At the r2SCAN on r2SCAN+rVV10 geometries level, an unsupported (101) nanosheet comprising 6 cationic layers of t-ZrO2 (P42/nmc) (indices referred to a 3.6 × 3.6 × 5.2 Å cell, clean surfaces, 1 Ba substituting for Zr and 1 O vacancy per 45 Å² surface cell, dopants in the top cation layer) (remark: not checked against measurements) shows a solution energy per Ba, taking up rock-salt BaO and giving off monoclinic ZrO2 of -1.780 eV per Ba and a doping-induced change in the vacuum level difference (dopant-side surface minus opposite surface) of -1.24 eV.